Task: estimate the HSE06 result for Sc3As2S (P-3m1, No. 164).
Answer: lowest optical phonon at the zone centre (negative if imaginary) 119.7 cm⁻¹

Task: estimate the HISS result for W3Nb2Zr (P4/mmm, No. 123) (using the MoNb2W3 cell parameters).
Answer: lowest optical phonon at the zone centre (negative if imaginary) 54.88 cm⁻¹

Q: What does vdW-DF2 give for Rh3P3I5Cl (P31m, No. 157)?
A: The lowest optical phonon at the zone centre (negative if imaginary) is 40.14 cm⁻¹.

Task: estimate the r2SCAN+D3(BJ) result for In2CaO4 (Fd-3m, No. 227) (using the CaY2O4 cell parameters).
Answer: lowest optical phonon at the zone centre (negative if imaginary) 97.97 cm⁻¹, mean electronic relative permittivity 3.841, long-wavelength refractive index (mean over directions) 1.960 and birefringence (extraordinary less ordinary index) 0.000

Task: estimate the PBEsol result for Nb3TiC2P2 (P3m1, No. 156).
Answer: lowest optical phonon at the zone centre (negative if imaginary) 134.4 cm⁻¹

Task: estimate the PBEsol result for Cd4Zn2Se2Te3S (P1) (+2% biaxial strain in the (100) plane, other dimensions held).
Answer: lowest optical phonon at the zone centre (negative if imaginary) 36.43 cm⁻¹

Q: What does PBEsol give for TiAg2BeS4 (I-42m, No. 121) (-2% strain applied along the [100] axis)?
A: The lowest optical phonon at the zone centre (negative if imaginary) is 44.57 cm⁻¹.

Task: estimate the HSE06 result for ZnZrIrNi (F-43m).
Answer: lowest optical phonon at the zone centre (negative if imaginary) 134.7 cm⁻¹

Q: What does r2SCAN give for Th4N4BrF3 (I4mm, No. 107)?
A: The lowest optical phonon at the zone centre (negative if imaginary) is -99.43 cm⁻¹, the mean electronic relative permittivity is 5.101, the long-wavelength refractive index (mean over directions) is 2.259 and the birefringence (extraordinary less ordinary index) is -0.242.

Q: What does r2SCAN give for CdSiN2 (I-42d, No. 122) ((001) biaxial strain, ε = +1.2%)?
A: The lowest optical phonon at the zone centre (negative if imaginary) is 123.4 cm⁻¹, the mean electronic relative permittivity is 5.397, the long-wavelength refractive index (mean over directions) is 2.323 and the birefringence (extraordinary less ordinary index) is -0.065.

Task: estimate the r2SCAN result for Ga3AlPAs3 (P3m1) (-2% biaxial strain in the (0001) plane).
Answer: lowest optical phonon at the zone centre (negative if imaginary) 52.56 cm⁻¹

Q: What does PBEsol give for gamma-GeSi2N4 (at a pressure of 5 GPa)?
A: The lowest optical phonon at the zone centre (negative if imaginary) is 262.6 cm⁻¹, the mean lattice thermal conductivity at 300 K is 103.2 W/(m K) and the mean lattice thermal conductivity at 300 K with a single isotope of each element is 114.3 W/(m K).

Q: What does r2SCAN+D3(BJ) give for AuHfCl6 (P-1, No. 2)?
A: The lowest optical phonon at the zone centre (negative if imaginary) is 60.13 cm⁻¹.

Task: estimate the PET-OMAD-S (machine-learned potential) result for AgPdSr2N (P4/mmm, No. 123).
Answer: lowest optical phonon at the zone centre (negative if imaginary) 53.52 cm⁻¹

Task: estimate the MACE-MPA-0 (machine-learned potential) result for Al4NiPtRh2 (R-3m, No. 166).
Answer: lowest optical phonon at the zone centre (negative if imaginary) 87.67 cm⁻¹

Task: estimate the HSE06 result for Si2Ge3C (Imm2) (at 5 GPa).
Answer: lowest optical phonon at the zone centre (negative if imaginary) 97.13 cm⁻¹